Computed values

Compound; Space group; System; Method; Remark; Result
LaInO3; Imma; -; revM06; -; theoretical energy gap 6.3 eV
Sn4SeSTe2; Pm; -; SCAN+rVV10; -; "orientationally averaged effective hole mass (harmonic average) 0.288 m₀; mixing enthalpy with respect to Pmc21 Sn₂STe and Pmc21 Sn₂SeTe 0.977 meV per atom"
RuCo₂Ag; P3m1; (112̄0)-oriented surface, 3.9 Å film; r2SCAN; -; magnetic moment per atom 1.4 μ_B/atom
YCr₂O₆; P3̄1m; -; vdW-DF; -; "average DOS within approximately ±0.4 eV of the Fermi level 0.442 states/eV per atom; spin polarization near E_F 99.98 %; largest local spin magnetic moment μ_spin 1.545 μB"
Ag₂HgSnSTe₃; Cm; substitutional germanium on the tin site, 1 in 4; HSE06; -; "theoretical largest gap near E_F 0.455 eV; theoretical energy of the lowest unoccupied state relative to the highest occupied state 0.455 eV"
BaLaZn₂Si₂; P3̄m1; (112̄0)-oriented surface, 6.4 Å film; r2SCAN+SOC; doubtful; average DOS within approximately ±0.2 eV of the Fermi level 0.517 states/eV per atom
L12 ScIr3; Pm-3m; -; r2SCAN; -; length of lattice vector a 3.918 Å
KPbF₂Br; Cmcm; (1 1 0)-oriented surface, 10.8 Å film; revTPSS; -; ionisation energy 5.4 eV
AgGaP₂S₆; C2; -; r2SCAN; doubtful: it includes the strain energy of another functional's geometry; E_form -0.4 eV/atom
Na3LiWO5; P-1; (110) surface, 8.7 Å film; N12-SX; -; theoretical energy gap 4.9 eV
Cs3CdCl5; I4/mcm; neutral Cs vacancy (10-fold site), 36-atom cell, from the pure elements; PET-OMat-S (machine-learned potential); -; energy of formation 4.0 eV
HgGa₂Po₄; I4̄2m; -; PET-MAD-S 1.6 (machine-learned potential); -; "shear modulus (VRH average) 13.83 GPa; aggregate Young's modulus Y (VRH) 36.19 GPa; stiffness matrix element C11 46.51 GPa; stiffness matrix element C12 32.32 GPa; stiffness matrix element C13 23.58 GPa; stiffness matrix element C33 37.00 GPa"
MgLaYAl; -; slab model of the (110) surface, about 8 Å thick; PBEsol+SOC; -; average DOS within approximately ±0.2 eV of the Fermi level 0.928 states/eV per atom
InSnTe; -; substitutional antimony on the tin site in a sheet, 1 in 8; r2SCAN; doubtful; E_vac − E_F 4.1 eV
Ni₂AuGa; P4/mmm; neutral gold on the nickel site, 32-atom cell; HSE12; -; average DOS within approximately ±0.4 eV of the Fermi level 0.133 states/eV per atom
Au; Fm3̄m; vanadium at a substitutional site, 1 in 27; HLE17; doubtful; total spin magnetic moment of the cell 4.198 μB
AcZnAsO; P4/nmm; (1 0 0)-oriented surface, 4.1 Å film; HSE06; -; "mean nearest-neighbor separation 2.396 Å; height difference between the highest and lowest nuclei in the film 2.721 Å; shortest interatomic distance d_min 2.333 Å"
CuAlSnSe₄; I4̄; substitutional bromine on the selenium site, 1 in 20; PBEsol; -; "total spin magnetic moment of the cell 0.926 μB; largest local spin magnetic moment μ_spin 0.141 μB"
TaNiPdAu; F222; -; PBEsol; -; "shear sound speed (polycrystalline) 2.168 km/s; Debye temperature Θ_D from the average sound velocity 297.2 K"
2H-TaS₂; -; -; rev-vdW-DF2; -; average DOS within approximately ±0.4 eV of the Fermi level 0.652 states/eV per atom
Zr₆Ti₁₂O; R3̄m; neutral vacant zirconium site, 38-atom cell, from the pure elements; r2SCAN+SOC; doubtful: it includes the strain energy of another functional's geometry; energy of formation 2.5 eV
Sc2TiO5; Cmcm; (001) surface, 15.0 Å film; LDA; doubtful: it includes the strain energy of another functional's geometry; γ_surf 1.3 J m-2
Ti₃Co₅B₂; P4/mbm; neutral carbon at an interstitial site, 40-atom cell, from the pure elements; PBEsol; doubtful; energy of formation 1.0 eV
La5As4S; I4/mmm; (110) surface, 6.1 Å film; r2SCAN; -; average DOS within approximately ±0.2 eV of the Fermi level 0.318 states/eV per atom
Na₄InBr₅; I4/m; (0 0 1)-oriented surface, 12.2 Å film; N12; -; theoretical energy gap 3.5 eV
SrMn₂F₆; P3̄1m; -; HSE06; -; theoretical energy gap 4.6 eV
Hg₅S₃Se₂; C2; (1 0 0)-oriented surface, 18.9 Å film; PBEsol; -; ionisation energy 5.7 eV
D022 TaPd3; I4/mmm; Ni substituting for Ta, 1 in 9; PET-OMat-S (machine-learned potential); -; substitution energy E_sub 1.5 eV
celestine (SrSO₄); Pnma; (0 0 1)-oriented surface, 6.9 Å film; MACE-MPA-0 (machine-learned potential); -; γ_surf 0.5 J m-2
Ti₂Pt; I4/mmm; substitutional silver on the platinum site, 1 in 9; r2SCAN+rVV10; -; substitution energy E_sub 2.2 eV
InGa3Te2Se2; P3m1; neutral In-on-Se antisite (site 3 of 4), 48-atom cell, from the pure elements; rVV10; -; energy of formation 2.2 eV
Hf4Zr3Ti; Pmn21; Nb substituting for Zr (site 1 of 2), 1 in 12; r2SCAN-L; -; average DOS within approximately ±0.4 eV of the Fermi level 1.077 states/eV per atom